When CaBi₂HfO₆ (space group R3, rhombohedral) is calculated with r²SCAN, the distance between the nearest hafnium and oxygen atoms is 2.04 Å, the distance between the nearest bismuth and oxygen atoms is 2.22 Å and the distance between the nearest calcium and oxygen atoms is 2.27 Å.
We ran HSE on C₃₀H₃₀CoN₄O₁₀ (space group P-1, triclinic) and found that its theoretical direct gap E_g^dir is 2.73 eV.
When Co2PdPt3 (space group P4/mmm) is calculated with r²SCAN, the absolute value of the spin moment μ_S at the Co site (SOC included) is 2.21 μ_B, the absolute value of the spin moment μ_S at the Pd site (SOC included) is 0.19 μ_B, the absolute value of the spin moment μ_S at the Pt site (SOC included) is 0.37 μ_B and the net spin moment with SOC is 5.44 μB per formula unit.
We ran r2SCAN shifted to the HSE06 gap on K3MoN3 (space group Cmcm) and found that its theoretical optical absorption onset relative to E_g is 0.02 eV, its absorption threshold for vertical transitions at α = 10 μm⁻¹ is 2.33 eV, its direct contribution to the absorption coefficient at 589 nm is 0.00 per μm and its limiting efficiency of a 0.5-micrometre-thick solar cell based on the direct absorption spectrum is 18.2 %.
We ran r²SCAN on SrAu₃Si₂ (space group C2/m, monoclinic) and found that its principal component of the electric field gradient at the strontium site is -1.86 ×10²¹ V/m², its strontium electric field gradient (EFG) asymmetry parameter is 0.97, its Sr quadrupolar coupling magnitude is 13.7 MHz and its highest Sr NQR frequency is 2.10 MHz.
When Co₂Zn₃Si (space group Fd-3m, cubic) is calculated with r²SCAN, the magnetization M is 0.00 μ_B/atom.
When Zr₄ON (space group C2/c, monoclinic) is calculated with r²SCAN, the orbital-resolved DOS at E_F for Zr 4d (eV⁻¹ per Zr atom) is 0.82, the orbital-resolved DOS at E_F for O 2p (eV⁻¹ per O atom) is 0.10 and the orbital-resolved DOS at E_F for N 2p (eV⁻¹ per N atom) is 0.16.
When Ti₃MnC₂As₂ (space group P3m1, trigonal) is calculated with r²SCAN, the E_f is -0.79 eV atom⁻¹.
We ran r²SCAN on AcAu₂In₂ (space group I4/mmm, tetragonal) and found that its ε_2^inter(0.5 eV) is 60, its ε_2^inter(0.75 eV) is 34, its ε_2^inter(1 eV) is 27, its ε_2^inter(1.25 eV) is 16, its ε_2^inter(1.5 eV) is 17 and its ε_2^inter(2 eV) is 16.
We ran r²SCAN on HfTa₅Nb₆ (space group Immm, orthorhombic) and found that its mean net atomic charge of Hf from Bader analysis is 0.83 e, its mean net atomic charge of Ta from Bader analysis is -0.18 e and its mean net atomic charge of Nb from Bader analysis is 0.01 e.
When YRu₂SiC (space group Cmcm, orthorhombic) is calculated with r²SCAN, the ε_2^inter(0.5 eV) is 62, the ε_2^inter(0.75 eV) is 35, the ε_2^inter(1 eV) is 27, the ε_2^inter(1.25 eV) is 22, the ε_2^inter(1.5 eV) is 19 and the ε_2^inter(2 eV) is 18.
We ran r²SCAN on La₂CuSn (space group P2₁/m, monoclinic) and found that its principal component of the electric field gradient at the copper site is 7.75 ×10²¹ V/m², its copper electric field gradient (EFG) asymmetry parameter is 0.17, its Cu quadrupolar coupling magnitude is 41.2 MHz, its highest Cu NQR frequency is 20.7 MHz, its principal component of the electric field gradient at the tin site is 3.62 ×10²¹ V/m² and its tin electric field gradient (EFG) asymmetry parameter is 0.21.
When Ti₄RhN₂ (space group Cmcm, orthorhombic) is calculated with r²SCAN, the average atomic basin volume of titanium from Bader analysis is 9.7 Å^3, the average atomic basin volume of rhodium from Bader analysis is 23.3 Å^3 and the average atomic basin volume of nitrogen from Bader analysis is 11.8 Å^3.
We ran r2SCAN+rVV10 shifted to the HSE06 gap on PbPu2Cl8 (space group C2/m) and found that its RI at 589 nm (along b) is 1.78, its index of refraction at 589 nm for light polarized 32° from the c-axis is 1.82 and its refractive index n at 19° from [100] (λ = 589 nm) is 1.87.
When Zr₂Pd₂In (space group P4/mbm, tetragonal) is calculated with r²SCAN (remark: metallic, and in good metals electrons carry most of the heat), the bulk/shear modulus ratio is 2.65, the longitudinal wave speed c_L is 4.88 km s⁻¹, the sound velocity v_T (shear mode) is 2.45 km s⁻¹, the average sound velocity is 2.74 km s⁻¹, the Debye temperature is 305 K and the minimal lattice thermal conductivity (k_min) is 0.76 W m⁻¹ K⁻¹.
When MnScInSe₃ (space group Cmcm, orthorhombic) is calculated with r2SCAN+rVV10, the modulus of rigidity is 18.8 GPa, the E is 47.3 GPa, the negative ratio of transverse to axial strain is 0.26, the density ρ is 5.18 g/cm^3, the bulk modulus B is 29.4 GPa and the elastic anisotropy index Aᵁ is 1.9.